Q: What does MACE-MPA-0 (machine-learned potential) give for LaAgZnAs2 in P3m1 (remark: without LO-TO splitting)?
A: The top optical phonon is 177 cm-1.

Task: estimate the MACE-MPA-0 (machine-learned potential) result for marcasite-type RuAs2 in Pnnm (+2.4% biaxial strain in the (001) plane) (remark: without LO-TO splitting).
Answer: top optical phonon 231 cm-1